formula; symmetry; case; method; remark; highest phonon wavenumber at q = 0 (without LO–TO splitting) [cm⁻¹]
orthorhombic Ca₂CdO₃; Immm; -; PBEsol; without LO-TO splitting; 410
rhombohedral SrAgZnGa; R3m; -; r2SCAN; without LO-TO splitting; 186
trigonal HfTi₄S₄Se₆; P3m1; -1.2% strain applied along the [1-100] axis; rVV10; without LO-TO splitting; 340
cubic ordered In₀.₈₇₅Al₀.₁₂₅P; F-43m; -; PET-MAD-S 1.6+D3(BJ) (machine-learned potential); without LO-TO splitting; 379